Calculated properties

## rhombohedral BFO, substitutional Cl impurity at the O site (Cl_O), 1 out of 18
DFT (PBEsol) results
calculated widest gap near the Fermi level: 0.779 eV
calculated gap between filled and empty levels: 0.000 eV

## Ta5GaSi2 in I4/mcm, neutral Ta vacancy (4-fold site), 32-atom cell
r²SCAN+SOC results
density of states within about 0.4 eV of the Fermi level: 0.348 states/eV per atom

## C4 Si3 W1 in Cm, (010) facet, 6.2 Å thin film
DFT (PBEsol) results
surface energy: 2.21 J/m²

## Sc2Te3 in P-1, Bi substituting for Te (4-fold site), 1 in 18
r2SCAN meta-GGA results
substitution energy: 2.19 eV

## chalcostibite copper antimony disulfide, substitutional Ti impurity at the Cu site (Ti_Cu), 25% Ti-doped
SCAN0 results
remark: doubtful: the run may have ended in a false, metastable or unconverged electronic or spin state
calculated gap between filled and empty levels: 0.000 eV
net spin moment of the cell: 0.250 μB
largest spin moment on one atom: 0.294 μB

## B2 Ba2 Cd1 O6, (100)-oriented slab, ca. 8 Å thick
EV93 results
ionization potential: 3.69 eV

## Cd4 Hg2 Se5 Te1 in P3m1
HSE06 hybrid DFT results
calculated widest gap near the Fermi level: 0.336 eV
calculated gap between filled and empty levels: 0.336 eV

## Ag1 Cl5 F1 Sn1 Tl1 in Imm2
r2SCAN meta-GGA results
volume: 28.5 Å³ per atom